Calculated properties

- Pd5Ag3 in Cmmm: EAM (force field) (remark: without LO-TO splitting) highest phonon wavenumber at q = 0 (without LO–TO splitting) 202 cm-1
- PtNi5 in Cmmm, in the CoNi5 lattice: DFT-r2SCAN (remark: without LO-TO splitting) highest phonon wavenumber at q = 0 (without LO–TO splitting) 326 cm-1
- InGa3P2Sb2 in P-4m2: PET-OMat-S (machine-learned potential) (remark: without LO-TO splitting) highest phonon wavenumber at q = 0 (without LO–TO splitting) 307 cm-1
- Ta2W2O11 in R-3m: rVV10 (remark: without LO-TO splitting) highest phonon wavenumber at q = 0 (without LO–TO splitting) 1027 cm-1
- Al8Ga in I4/mmm: DFT-PBEsol (remark: without LO-TO splitting) highest phonon wavenumber at q = 0 (without LO–TO splitting) 280 cm-1
- BaPtGa in P63/mmc: SevenNet-l3i5 (machine-learned potential) (remark: without LO-TO splitting) highest phonon wavenumber at q = 0 (without LO–TO splitting) 166 cm-1
- K2MgGeSe4 in I-42m, biaxially strained by +3.6% in the (110) plane, cell otherwise fixed: DFT-r2SCAN (remark: without LO-TO splitting) highest phonon wavenumber at q = 0 (without LO–TO splitting) 291 cm-1
- LiLaAg2P2 in P-3m1: DFT-PBEsol (remark: without LO-TO splitting) highest phonon wavenumber at q = 0 (without LO–TO splitting) 330 cm-1